At the PBE0-D3(BJ)/SMD//B3LYP-D4 level, the formation of H$_2$SO$_4$ and SiH$_2$(GeH$_3$)(OGeH$_3$) from S(O)$_2$(OH)(OOH) and SiH$_2$(GeH$_3$)$_2$ in aqueous solution (undissociated molecules at 1 mol/L in pure water, no explicit solvent) (remark: checked against only a few measurements) shows a Gibbs energy of reaction at 25 °C of -418.7 kJ/mol.